crystal & space group & method & elastic constant C$_{44}$ [GPa] & Poisson's ratio from the Hill-averaged bulk and shear moduli & longitudinal wave speed c$_{L}$ in a polycrystal [km/s] & transverse sound velocity v$_{t}$ of the polycrystalline aggregate [km/s] & Debye temperature (elastic) [K] & observed \\
\hline
rhombohedral BaAu$_{2}$In & R$\bar{3}$m, #166 & PET-OMat-S (machine-learned potential) & 13.77 & 0.353 & 2.612 & 1.244 & 136.1 & - \\
rhombohedral Ba$_{2}$AuCuAl$_{6}$ & R$\bar{3}$m, #166 & PET-OMat-S (machine-learned potential) & 24.25 & 0.335 & 4.099 & 2.042 & 237.4 & - \\
Au & - & PBEsol & 35.08 & 0.435 & 3.278 & 1.110 & 146.2 & C44 42 GPa (fcc, 298 K), Poisson's ratio 0.42 (fcc, as drawn), longitudinal speed of sound 3240 m/s (293 K, hard-drawn), transverse speed of sound 1.2 km/s (approximate), Debye temperature 165 K (fcc, 0 K, calorimetric) \\
hexagonal Au$_{3}$Cu$_{2}$In & P$\bar{6}$m2, #187 & PET-OMat-S (machine-learned potential) & 36.72 & 0.418 & 3.088 & 1.159 & 152.2 & - \\
trigonal NbTi$_{2}$SiC$_{4}$ & P3m1, #156 & MACE-MPA-0 (machine-learned potential) & 46.56 & 0.345 & 7.247 & 3.523 & 504.8 & - \\
rhombohedral BeCd$_{3}$STe$_{3}$ & R3m, #160 & PET-OMat-S (machine-learned potential) & 15.63 & 0.319 & 3.522 & 1.817 & 194.6 & - \\
rhombohedral InBiTe$_{2}$ & R3m, #160 & MACE-MPA-0 (machine-learned potential) & 12.24 & 0.296 & 2.496 & 1.343 & 135.5 & - \\
tetragonal LaScO$_{2}$S & P4mm, #99 & PET-OMat-S (machine-learned potential) & 20.54 & 0.323 & 5.589 & 2.857 & 359.8 & - \\
MnCo5 & P-62m & PET-OMat-S (machine-learned potential) & 88.45 & 0.114 & 5.026 & 3.318 & 489.6 & - \\
tetragonal HfZrZnGa & I$\bar{4}$m2, #119 & PET-OMAD-S (machine-learned potential) & 81.75 & 0.311 & 4.306 & 2.255 & 288.0 & - \\
hexagonal AgGeSb & P6$_{3}$mc, #186 & MACE-MPA-0 (machine-learned potential) & 12.00 & 0.414 & 2.815 & 1.080 & 125.7 & - \\
Hf2Ta2CN3 & P4mm & PET-OMat-S (machine-learned potential) & 90.64 & 0.291 & 5.638 & 3.060 & 452.2 & - \\